Within r²SCAN, W substituting for Si at the coincidence interface of C54 TiSi$_2$(001) with Si-terminated 3C-SiC(111) (1 solute per 0.59 nm², 3:7 surface-cell coincidence, twist 10.7°, SiC strain 1.6% and 1%, axes set so that a < b < c) (remark: this method missed its lab check; an idealized interface, with no sites tried inside the SiC; includes a transfer of charge that parted faces wouldn't have) is found to have a Rice-Wang change in work of separation per solute atom, solute on the SiC fracture surface (negative if embrittling) of 3.62 eV and a ΔW$_{sep}$/A, solute on the SiC fracture surface of 0.98 J m⁻².
interfacial Ru in the Mo(110)/N-TaN(0001) coincidence interface (N-terminated TaN, WC structure type) (one solute per 1.05 nm² of interface, lattice-matched at 15:14 surface cells with a 0.4° twist, mismatch strain of 1.4% and -0.7% taken up by TaN) was studied in RPBE (remark: the same calculation in r2SCAN missed its lab check; an idealized interface, with no sites tried inside the TaN; the fracture surfaces are metastable), where its Rice-Wang change in work of separation per solute atom, solute on the TaN fracture surface (negative if embrittling) equals 1.00 eV.